Calculated properties

compound	space group	theory	volume [Å³/atom]
TiSi (titanium monosilicide)	C2/c, monoclinic	GGA-PBEsol	14.5
IrLa3Pt2	C2/m, monoclinic	r²SCAN	26.1
Al3GaO4	C2, monoclinic	GGA-PBEsol	12.8
AgRh2Zn3	Cmmm, orthorhombic	r²SCAN	13.9
CaGaRuSr	Pm, monoclinic	HSE03	31.2
Al2Au5Zn2	C2/m, monoclinic	PET-OMAD-S (machine-learned potential)	16.4
Fe2MnNi	P3m1, trigonal	r²SCAN+rVV10	12.2
Al2As4B4PSb	Cm, monoclinic	HSE	16.7